Simulation summary

Crystal, Symmetry, Functional, Remark, ΔHf [eV per atom]
strontium magnesium zirconium nitride SrMg2Zr3N6, C2/m, PBEsol, -, -1.44
Pt2IrAg intermetallic, Pmmm, vdW-DF3-opt2, -, 0.14
SrCu3S4, Cmmm, HSE06, -, -0.58
copper titanium phosphide Cu2TiP2, P-3m1, PET-OMAD-S (machine-learned potential), -, -0.57
PbGeSi4, P3m1, PBEsol, -, 0.23
Fe2CoPd3 intermetallic, P2/m, LDA, -, 0.04
GaAl3N2As2, P3m1, PBEsol, -, -0.36
hafnium titanium tin sulfide HfTiSnS6, R3, HSE06+D3(BJ), -, -1.29
BiSbO3, Pna21, PBEsol+D3(BJ), doubtful: it includes the strain energy of another functional's geometry, -1.36
Ru3CdAl4 intermetallic, Pmmm, PET-MAD-S 1.6 (machine-learned potential), -, -0.53
palladium aluminum germanide PdAl6Ge2, P-62m, r2SCAN, -, -0.13
silver zinc phosphate (AgZnPO4), I-4, LDA, -, -1.82
Cd2NH, R-3m, PBEsol, -, 0.54
lanthanum platinum antimonide LaPtSb, I41md, r²SCAN+rVV10+SOC, doubtful: it includes the strain energy of another functional's geometry, -1.26
In3BO3, P63/m, MACE-MPA-0+D3(BJ) (machine-learned potential), doubtful: it relaxed to a cell whose proportions differ from the given one's by over 8%, -1.49
GaAlSTeSe, P1, PBEsol+D3, -, -0.63
yttrium platinum silicide Y2Pt3Si, R-3m, PBEsol, -, -1.16
PdNi4Zn5 intermetallic, P4/mmm, HSE06, doubtful: it includes the strain energy of another functional's geometry, -0.34
magnesium cadmium mercury selenide MgCd2HgSe4, Amm2, r2SCAN, -, -0.81
indium aluminum gallium nitride InAl3Ga2N6, Cm, r2SCAN, -, -1.04
Ca2InO3Cl, P4/nmm, WC, doubtful: it includes the strain energy of another functional's geometry, -2.29
Ga2AlP2As, I-4m2, r²SCAN+D3(BJ), -, -0.55
scandium palladium oxide Sc3PdO, I4/mcm, MACE-MPA-0 (machine-learned potential), -, -1.64
zinc tin oxide ZnSn3O4, Pmm2, LDA, -, -1.32
ZrPt2SSe5, Cm, TM, doubtful: it includes the strain energy of another functional's geometry, -0.68
InGa5As3Sb3, P3m1, N12, -, -0.18
TiFe3Al2 intermetallic, P4/mmm, PBEsol, -, -0.41
MgAgSn intermetallic, F-43m, AM05+SOC, -, -0.17
ZrTiCl4F2, I4/mmm, PBEsol, -, -2.24
MoRh intermetallic, P21/m, SCAN+rVV10, doubtful: it includes the strain energy of another functional's geometry, -0.21
Rb2SeBr4, I4/mmm, LDA, -, -1.39
rubidium palladium silver fluoride Rb2PdAgF6, Fm-3m, SevenNet-l3i5 (machine-learned potential), -, -1.96